## ordered In0.375Ga0.625N (space group Cm, No. 8), zinc-on-indium substitution (site 2 of 3), 1 of 6 replaced
HSE results
substitution energy: 1.62 eV

## ZrB2 (space group P-3m1, No. 164), molybdenum-on-zirconium substitution, 1 of 18 replaced
PET-MAD-S 1.6 (machine-learned potential) results
substitution energy: 2.21 eV

## stannite Cu2HgSiTe4 (space group I-42m, No. 121), bismuth-on-mercury substitution, 1 of 5 replaced
DFT-LDA results
remark: doubtful: it includes the strain energy of another functional's geometry
substitution energy: 1.25 eV

## Ti2AlN (space group P63/mmc), Li substituting for Ti, 1 in 16
GGA-PBEsol results
substitution energy: 2.00 eV

## Co2ZrSi2 (space group I4/mmm, No. 139), indium-on-silicon substitution, 1 of 10 replaced
PET-MAD-S 1.6 (machine-learned potential) results
substitution energy: 3.10 eV

## ordered Cd0.25Zn0.75S (space group P-4m2, No. 115), gallium-on-zinc substitution (site 1 of 2), 1 of 12 replaced
HSE results
remark: doubtful: it includes the strain energy of another functional's geometry
substitution energy: 1.82 eV

## Hf2NbPd9 (space group P4/mmm, No. 123), molybdenum-on-hafnium substitution, 1 of 4 replaced
PET-OMat-S (machine-learned potential) results
substitution energy: 3.57 eV

## CsRbTeSe (space group P3m1), As substituting for Te, 1 in 9
r2SCAN+rVV10 results
substitution energy: 1.64 eV

## Sc3RuGa3Ge2 (space group P31m, No. 157), titanium-on-scandium substitution, 1 of 9 replaced
optB88-vdW results
remark: doubtful: it includes the strain energy of another functional's geometry
substitution energy: 0.96 eV

## Pt3Al (space group P4/mbm), Au substituting for Pt (site 2 of 3), 1 in 24
GGA-PBEsol results
substitution energy: 0.47 eV

## Zr3Pd4Ge2Si2 (space group C2/m, No. 12), gallium-on-silicon substitution, 1 of 6 replaced
PET-OMAD-S (machine-learned potential) results
substitution energy: 0.48 eV

## K3NaCu2As2 (space group Pm, No. 6), magnesium-on-sodium substitution, 1 of 4 replaced
PET-OMAD-S (machine-learned potential) results
substitution energy: 0.44 eV

## Pt4S3Te5 (space group P3m1), Br substituting for Te (site 2 of 5), 1 in 20
optB88-vdW results
remark: doubtful: it includes the strain energy of another functional's geometry
substitution energy: 0.07 eV

## Ni6CuIn5 (space group P-6m2, No. 187), gallium-on-indium substitution (site 2 of 4), 1 of 15 replaced
HSE results
substitution energy: -0.41 eV

## Hf5TiC6 (space group P4/mmm, No. 123), yttrium-on-hafnium substitution (site 3 of 3), 1 of 20 replaced
PET-OMAD-S (machine-learned potential) results
substitution energy: 2.44 eV

## Ba2MgAl3Ge4 (space group C222), Pb substituting for Al (5-fold site), 1 in 9
DFT-LDA results
remark: doubtful: it includes the strain energy of another functional's geometry
substitution energy: 0.94 eV

## rock-salt InP, chlorine-on-phosphorus substitution, 1 of 16 replaced
GGA-PBEsol results
substitution energy: -2.06 eV

## Ti4GaC2S (space group P-6m2, No. 187), mercury-on-gallium substitution, 1 of 4 replaced
vdW-DF2 results
remark: doubtful: it includes the strain energy of another functional's geometry
substitution energy: 0.54 eV

## ordered Cd0.5Hg0.5Te (space group I-42d, No. 122), gallium-on-cadmium substitution, 1 of 8 replaced
r2SCAN-L results
remark: doubtful: it includes the strain energy of another functional's geometry
substitution energy: 0.64 eV

## In4NP3 (space group Amm2, No. 38), germanium-on-indium substitution (next to 4 P), 1 of 16 replaced
PET-OMat-S (machine-learned potential) results
substitution energy: -0.39 eV

## HfCo5 (space group F-43m, No. 216), nickel-on-cobalt substitution (16-fold site), 1 of 20 replaced
r²SCAN results
remark: doubtful: it includes the strain energy of another functional's geometry
substitution energy: -0.08 eV

## MgPbBr4 (space group P2/m, No. 10), tin-on-lead substitution, 1 of 4 replaced
rVV10 results
substitution energy: 0.33 eV

## La3BiO6 (space group R-3, No. 148), sulfur-on-oxygen substitution (site 2 of 2), 1 of 24 replaced
BEEF-vdW results
remark: doubtful: it includes the strain energy of another functional's geometry
substitution energy: 2.14 eV

## Zr2Al2Si2C5 (space group R-3m, No. 166), boron-on-carbon substitution (4-fold site), 1 of 15 replaced
r2SCAN+D3(BJ) results
substitution energy: 1.78 eV